formula, space group, case, method, remark, result
C2N2S, Cmce, -, HSE06+D3, -, calculated minimum direct energy gap 5.196 eV; median of the optical transition energies 9.375 eV
C18H10Cl2O2S2, P-1, "uniaxial [100] strain of -3.6%, laterally clamped", HSE06+D3(BJ), doubtful, average electron effective mass 5.86 m_e
TiTa3B4, Pmm2, -, r²SCAN, -, unit-cell edge length a 3.127 angstrom; b 3.270 angstrom; lattice parameter c 8.663 angstrom; ρ_calc 11.88 g/cm^3; mean distance to the closest neighbouring atom 2.126 angstrom; shortest center-to-vertex distance in the Ta coordination polyhedron 2.385 angstrom
CF4, C2/c, at 4 GPa, r2SCAN+D3(BJ), -, minimum optical phonon frequency ω_min at the Γ point (imaginary modes negative) 73.85 1/cm
TaCr8, I4/mmm, -, PET-OMat-S (machine-learned potential), -, formation energy from the elements 0.0 eV/atom
Fe3Mn2, I4/mmm, -, PET-OMat-S (machine-learned potential), -, Hill-averaged shear modulus GH 80.02 GPa; Young's modulus (Voigt–Reuss–Hill average) 208.7 GPa; elastic modulus C11 248.1 GPa; elastic modulus C12 144.4 GPa; elastic modulus C13 146.3 GPa; elastic modulus C33 228.6 GPa
Pt4MgGa5, Cm, -1% uniaxial deformation along [001], CHGNet 0.3.0 (machine-learned potential), -, "E_strained − E_unstrained 0.110 meV atom⁻¹; uniaxial stress (+ tensile, − compressive) -0.204 GPa"
Sc2OIBr, C2/m, -, rev-vdW-DF2, -, volume 23 Å3/atom